DFT results

wurtzite-kesterite CZSiS
functional: an optimally tuned hybrid (PBE-based, with a spin-orbit correction)
theoretical smallest vertical gap minus fundamental gap at the optimally tuned hybrid level: 0.00 eV